Calculated properties

Rb2ZnGeSe4 (I-42m), -3% biaxial strain in the (100) plane, other dimensions held; DD-RSH-CAM; theoretical minimum direct band gap: 3.681 eV
AgCuV2O4 (P-6m2, No. 187); GGA-PBEsol; bulk modulus K: 80 GPa
TaNbWCu3 (Pm); SG4; density of states within about 0.2 eV of the Fermi energy: 0.741 states/eV per atom
ReAlPb (I4mm, No. 107); GGA-PBEsol; bulk modulus K: 140 GPa